DFT results

Calculations on a neutral Os-on-Si antisite in YOs2Si2 (space group I4/mmm) (25-atom cell) with DFT (r2SCAN) yield a DOS within ~0.4 eV of E$_{F}$ of 0.535 states/eV per atom.
Calculations on a neutral calcium antisite on the strontium site (CaSr) in SrCa$_{3}$Mg$_{4}$ (space group P4/mmm, No. 123) (32 atoms/cell) with DFT (PBEsol) yield a DOS within ~0.4 eV of E$_{F}$ of 0.857 states/eV per atom.